Crystal; Space group; Case; Method; Remark; Result
(001)-oriented In₂S₂Se surface; C2/c; 11.9 Å thin film; DFT (r2SCAN); -; calculated band gap 1.46 eV
LaPt₄Zn; F-43m; neutral lanthanum monovacancy, 24-atom simulation cell, with respect to the elemental phases; optB88-vdW; doubtful: it includes the strain energy of another functional's geometry; ΔE_f 4.18 eV
YSc₃Al₂N₆; C2/m; neutral aluminum-on-scandium antisite defect (site 2 of 2), 36-atom simulation cell, with respect to the elemental phases; hybrid DFT (HSE06); doubtful: it includes the strain energy of another functional's geometry; ΔE_f 2.18 eV
Zr2S3; R-3; Hf substituting for Zr (site 2 of 3), 1 in 16; DFT-PBEsol; -; near-Fermi-level density of states (DOS, window half-width ≈ 0.4 eV) 0.416 states/eV per atom
Ta₂W₄CN₅; P3m1; neutral carbon monovacancy, 48-atom simulation cell, with respect to the elemental phases; DFT-PBEsol; -; ΔE_f 1.67 eV
(100)-oriented LaZrSi surface; P4/nmm; 6.4 Å thin film; AM05; doubtful: it includes the strain energy of another functional's geometry; surface energy per unit area 1.49 J/m2
NiAs-type barium oxide; P6₃/mmc; substitutional arsenic impurity at the oxygen site, 1/24 substitution; N12; -; "net spin magnetic moment per cell 1 Bohr magnetons; maximum local spin moment 0.290 Bohr magnetons"
Hf2AlGe4; P-4m2; -; PET-OMat-S (machine-learned potential); -; B_0 97 GPa